First-principles data

Task: estimate the DFT (r2SCAN) result for the symmetric (302)[010] tilt boundary of a rutile TiO₂ bicrystal (remark: not checked against measurements).
Answer: work of separation of the perfect crystal along the grain boundary planes 3.31 J/m2

Task: estimate the DFT (r2SCAN) result for the Σ25[112̄](534) STGB in BCC Fe (remark: not checked against measurements).
Answer: work of separation of the perfect crystal along the grain boundary planes 5.26 J/m2

Q: What does DFT (r2SCAN) give for (112̄7)[11̄00] STGB in hcp Zr (remark: not checked against measurements)?
A: The work of separation of the perfect crystal along the grain boundary planes is 3.81 J/m2.

Q: What does DFT (r2SCAN) give for the Σ61 (650)[001] symmetric tilt grain boundary in fcc Rh (remark: not checked against measurements)?
A: The work of separation of the perfect crystal along the grain boundary planes is 5.36 J/m2.

Q: What does DFT (r2SCAN) give for the [11̄0] asymmetric tilt boundary Σ9 (111)/(1̄1̄5) in fcc-Ag (remark: not checked against measurements)?
A: The work of separation of the perfect crystal along the grain boundary planes is 2.02 J/m2.

Q: What does DFT (r2SCAN) give for the β-Sn STGB with boundary plane (501) and tilt axis [010] (remark: not checked against measurements)?
A: The work of separation of the perfect crystal along the grain boundary planes is 0.93 J/m2.

Q: What does DFT (r2SCAN) give for the Σ19(532)[1̄11] symmetric tilt GB in bcc Nb (remark: not checked against measurements)?
A: The work of separation of the perfect crystal along the grain boundary planes is 4.94 J/m2.

Q: What does DFT (r2SCAN) give for the (110) TB in β-Ga₂O₃ (remark: not checked against measurements)?
A: The work of separation of the perfect crystal along the grain boundary planes is 3.48 J/m2.